DFT results

[HSE06 on r2SCAN geometries] amorphous In-Ga-Zn-O (In:Ga:Zn = 3:2:1), Zn atom (neighbours O at 1.94, 1.96 and 2.04 Å; nearest metal Ga at 2.55 Å; 1.87 Å from the defect) at an O vacancy holding one H (charge 0; as H on metal; the missing O was bonded to 1 In, 1 Ga and 2 Zn; nearest metals Zn at 1.9 Å, Ga at 1.9 Å, Zn at 2.4 Å, In at 2.4 Å and Ga at 2.6 Å) (remark: not checked against measurements; a learned potential made the glass; the isotropic part lacks core polarization; this form is never the stable one in HSE06): isotropic ⁶⁷Zn hyperfine coupling constant = 195 MHz, principal value of A(⁶⁷Zn) with the smallest magnitude = 180 MHz, ⁶⁷Zn HFC tensor principal value of intermediate magnitude = 186 MHz, principal ⁶⁷Zn HFCC (largest in magnitude) = 220 MHz
[LAK on r2SCAN geometries] amorphous Ga-Zn oxide (Ga:Zn = 1:5), Zn atom (neighbours O at 2.00, 2.00, 2.03 and 2.08 Å; nearest metal Zn at 2.91 Å; 3.36 Å from the defect) at an O vacancy holding one H (charge 0; as H on metal; the missing O was bonded to 2 Ga and 1 Zn; nearest metals Ga at 1.7 Å, Zn at 2.0 Å, Ga at 2.9 Å, Zn at 3.0 Å and Zn at 3.3 Å) (remark: not checked against measurements; a learned potential made the glass; it may ionize in a larger cell; the isotropic part lacks core polarization; this form is never the stable one in HSE06): isotropic ⁶⁷Zn hyperfine coupling constant = 34.3 MHz, principal value of A(⁶⁷Zn) with the smallest magnitude = 30.1 MHz, ⁶⁷Zn HFC tensor principal value of intermediate magnitude = 33.9 MHz, principal ⁶⁷Zn HFCC (largest in magnitude) = 39.0 MHz
[HSE06 on r2SCAN geometries] amorphous GaZnO_x (Ga/Zn = 5/1), Zn atom (neighbours O at 1.92, 1.97, 2.03, 2.10 and 2.37 Å; nearest metal Zn at 3.00 Å; 4.25 Å from the defect) at an O vacancy with two H 3.8 and 4.0 Å away (charge +1; as unbonded H and H on metal; the missing O was bonded to 3 Ga; the metals nearest to the vacant site are Ga at 1.7 Å, Ga at 2.1 Å, Ga at 2.5 Å, Ga at 3.0 Å and Ga at 3.4 Å) (remark: a learned potential made the glass; the isotropic part lacks core polarization; this form is never the stable one in HSE06): isotropic ⁶⁷Zn hyperfine coupling constant = 4.7 MHz, principal value of A(⁶⁷Zn) with the smallest magnitude = 4.2 MHz, ⁶⁷Zn HFC tensor principal value of intermediate magnitude = 4.4 MHz, principal ⁶⁷Zn HFCC (largest in magnitude) = 5.5 MHz
[r²SCAN] amorphous GaZnO_x (Ga/Zn = 1/1), Zn atom (neighbours O at 2.00, 2.01 and 2.03 Å; H at 1.62 Å; nearest metal Ga at 2.77 Å; 1.59 Å from the defect) at an O vacancy holding one H (charge 0; as H on metal; the missing O was bonded to 1 Ga and 2 Zn; nearest metals Zn at 1.6 Å, Ga at 1.9 Å, Zn at 1.9 Å, Ga at 3.3 Å and Ga at 3.4 Å) (remark: not checked against measurements; a learned potential made the glass; the isotropic part lacks core polarization; this form is never the stable one in HSE06): isotropic ⁶⁷Zn hyperfine coupling constant = -19.3 MHz, principal value of A(⁶⁷Zn) with the smallest magnitude = -9.4 MHz, ⁶⁷Zn HFC tensor principal value of intermediate magnitude = -20.5 MHz, principal ⁶⁷Zn HFCC (largest in magnitude) = -28.2 MHz
[LAK on r2SCAN geometries] amorphous In-Ga-Zn-O (In:Ga:Zn = 1:1:2), Zn atom (neighbours O at 1.87, 1.90 and 2.05 Å; nearest metal In at 2.78 Å; 2.41 Å from the defect) at an O vacancy holding one H (charge 0; as H on metal; the missing O was bonded to 1 In, 1 Ga and 2 Zn; nearest metals In at 1.6 Å, Zn at 2.3 Å, Zn at 2.4 Å, Ga at 2.4 Å and Ga at 3.5 Å) (remark: not checked against measurements; a learned potential made the glass; the isotropic part lacks core polarization; this form is never the stable one in HSE06): isotropic ⁶⁷Zn hyperfine coupling constant = 89.0 MHz, principal value of A(⁶⁷Zn) with the smallest magnitude = 77.0 MHz, ⁶⁷Zn HFC tensor principal value of intermediate magnitude = 83.0 MHz, principal ⁶⁷Zn HFCC (largest in magnitude) = 106 MHz